DFT-r2SCAN gives Mg on Si's site next to Si on C's site in 4H-SiC (space group P63mc) (on the hexagonal site of Si and the quasi-cubic site of C, net spin 2 μB at charge +2 and 1 μB at charge +1, in a metastable form at charge +2) (remark: it has rearranged away from the named sites; one charge is never the lowest (negative U)) a mass-weighted atomic displacement between the relaxed +2 and +1 charge states of 2.39 amu^½ Å and a ΔR_max between charge states +2 and +1 of 0.33 angstrom.
DFT-HSE06 gives selenium at a substitutional site neighboring platinum at a substitutional site in c-Si (M_tot = 1 μ_B at q = +1, M_tot = 2 μ_B at q = 0) (remark: the spin is unsure) a mass-weighted atomic displacement between the relaxed +1 and 0 charge states of 1.58 amu^½ Å and a ΔR_max between charge states +1 and 0 of 0.09 angstrom.